Computed values

## bare hexagonal La2O3(0001), recoil ejection of O from the surface, kick along the outward normal to the O atom, which has 3 O-La bonds to the surface and is outermost, 1.20 nm² cell at 0 K
HSE06 on r2SCAN geometries results
remark: not checked against measurements; may be of another electronic state than r2SCAN's
neutral O removal energy at frozen geometry: 9.52 eV

## wurtzite-phase ZnO (10-10) surface without adsorbates, etch step F2(g) → 2 F (each on 2 Zn) (F2 breaking its F-F bond), 1.34 nm² cell
r2SCAN+rVV10 results
remark: not checked against measurements; no saddle was found
energy barrier measured from the path's initial state: 0.00 eV

## fluorinated m-HfO2(001) with a bridging-F coverage of 7.6 nm⁻², subsequently modified by exchanging O for 2 F at 0.9 nm⁻², recoil ejection of HfF4 from the surface, kick along the outward normal to the group HfF4 as a whole with ligands that it shared with its neighbours, which has 3 Hf-O and 3 F-Hf bonds to the surface and whose Hf lies 1.70 Å below the highest atom, 1.06 nm² cell at 0 K, one trajectory after a recoil of 12.74 eV
r2SCAN molecular dynamics results
remark: may be off, as the trajectory didn't conserve energy well
maximum substrate atom displacement at the moment of HfF4 escape: 0.75 Å

## F occupying the oxygen site in amorphous 1:2:1 In-Ga-Zn oxide, at an O site originally bonded to Ga at 1.82 Å, Ga at 1.90 Å, In at 2.20 Å
HISS results
remark: a learned potential made the glass; not checked against measurements; one site in one model
Fermi level, counted upwards from the conduction band minimum, at which the ion takes two electrons and parts into a neutral O vacancy and a distant ion (charge +1): 0.11 eV

## rock-salt MgO, Pd-on-Mg substitution (Pd_{Mg}), neutral, 2 unpaired electrons, 1e20 defects/cm³
HSE06 (partly with r2SCAN force constants) + T-matrix and Boltzmann transport results
remark: the same calculation in r2SCAN missed its lab check; leaves out scattering by the defect's spin or reorientation
300 K lattice thermal conductivity with phonon MFPs boundary-limited to 20 nm: 17.2 W m-1 K-1
300 K lattice thermal conductivity with phonon MFPs boundary-limited to 100 nm: 26.1 W m-1 K-1
300 K lattice thermal conductivity with phonon MFPs boundary-limited to 1000 nm: 34.1 W m-1 K-1

## α-GaN, Be-on-Ga substitution adjacent to a F interstitial defect (Be_{Ga}–F_{i}), charge 0, C1 symmetry
PBEsol at r2SCAN's lattice results
F–N bond length at the defect: 1.541 Å
Be–F bond length at the defect: 1.625 Å

## a-Ga-Zn-O (cation ratio Ga:Zn = 1:1), Ga atom (bonded to 4 O; 3.87 Å from the defect) at interstitial H (charge -1; as a hydroxyl; nearest metals Zn at 2.6 Å, Ga at 2.6 Å, Zn at 2.7 Å, Zn at 2.8 Å and Ga at 2.9 Å)
r2SCAN meta-GGA results
remark: such values missed their lab check; a learned potential made the glass; metals trap two of the electrons
⁷¹Ga NMR quadrupolar coupling parameter C_Q: 24.5 MHz
quadrupolar asymmetry parameter ηQ: 0.34

## 4H-CSi, Ga-on-Si substitution adjacent to a Sc-on-Si substitution (Ga_{Si}–Sc_{Si}), in its lowest form at each charge
r2SCAN meta-GGA results
remark: the pair may not be bound; its two charges lie on unlike sites or axes; not checked against measurements
(-2/-1) level relative to the valence band maximum: 0.96 eV
pressure derivative of the (-1/-2) level position above the valence-band maximum: 7 meV/GPa
∂(E_CBM − ε(-1/-2))/∂P: -5 meV/GPa

## Si in Fd-3m, cubic, substitutional Al on the Si site at a perfect screw dislocation, Burgers vector 1/2⟨110⟩, line along ⟨110⟩, core structure: glide set, reconstructed with a double period, one defect per 15.4 Å of line
r2SCAN meta-GGA results
remark: this method missed its lab check
Eb to the dislocation (q = -1, Eb > 0 attractive): 0.36 eV

## polar orthorhombic Hf0.75Zr0.25O2 (space group 29) with cation-site Gd at 12.5% and compensating O vacancies on 3.12% of the O sublattice, stress-free, one quasi-random Hf21Zr7Gd4O62 cell
DFT-LDA results
average clamped static dielectric constant: 23.3
static dielectric constant along the long a axis at fixed strain: 20.4
static dielectric tensor component ε22 at constant strain: 23.9
low-frequency dielectric constant along [001], the polar axis, at constant strain: 25.7

## a-Ga-Zn-O (cation ratio Ga:Zn = 1:2), O atom (bonded to 4 Zn at 1.96 to 2.06 Å), defect-free, quenched sample 3
r2SCAN with semicore states results
remark: such values missed their lab check; a learned potential made the glass
¹⁷O quadrupole coupling constant (C_Q): 2.89 MHz

## HfO4Zr in Pc, monoclinic, Fe-on-Hf substitution (Fe_{Hf}), net spin 5 μB at charge -1 and 4 μB at charge -2
HISS results
ΔQ (-1/-2): 1.71 amu^½ Å
max. atomic displacement, -1/-2: 0.18 Å

## α-Al2O3 in R-3c, rhombohedral, Mg-on-Al substitution adjacent to a Zn-on-Al substitution (Mg_{Al}–Zn_{Al}), charge +1, spin 3/2, about C1 symmetry, nucleus: Zn with 5 O at 1.90 to 2.07 Å, part of the defect, 5.62 Å from the atom with the most spin
r2SCAN on HSE06 geometries results
zinc-67 nuclear quadrupole coupling constant (NQCC): -12.6 MHz
site spin magnetisation (Voronoi-cell integration): 0.176 electrons

## PH2 adsorbate on Ni2Al3(10-11), Al-terminated
rev-vdW-DF2 results
d(P_ads–Al_surf), shortest: 2.44 Å
P–H bond distance in the adsorbate: 1.43 Å

## thermal ALD of TiSi2 on Si-terminated C54-TiSi2(111) from Ti(N(CH3)2)4, then SiH4, then H2, doses: 10 Pa for 2 s then 100 Pa for 10 s then 100 Pa for 10 s, with 5 s purges
a mean-field microkinetic model on optB88-vdW//rev-vdW-DF2 (worse than guessing on published processes) results
remark: this model missed its lab check; growth from the precursor alone may be false; the model has no sink for the precursor's carbon, so any that stays limits growth; saturation is unsure, as dense layers rebuild the surface; no growth of TiSi2, with solid SiC favoured; that may be false, as this functional puts deposition too far uphill; the precursor alone deposits more if its residues can form a compound
net number of Si atoms deposited per unit area per cycle at 200 °C: 0.0054 atoms/nm²
net number of Ti atoms deposited per unit area per cycle at 200 °C: 0.00 atoms/nm²
net number of Si atoms deposited per unit area per cycle at 300 °C: 0.020 atoms/nm²
net number of Ti atoms deposited per unit area per cycle at 300 °C: 0.0098 atoms/nm²

## SiH4 coadsorbed with acac on Mo(110) (acac preadsorbed at 1.7 nm⁻²), 1.75 nm² cell, acac: acetylacetonate
r2SCAN+rVV10//rev-vdW-DF2 results
remark: the same calculation in rev-vdW-DF2 missed its lab check on clean surfaces; the layer rearranges into a higher form than its reference, and a lower one may exist; an adsorbed state may be short-lived; it may split as it lands; the search may have missed a lower arrangement of the layer; the clean surface's cell may differ in width
change in E_ads with respect to the pristine surface (positive = less strongly bound): 0.13 eV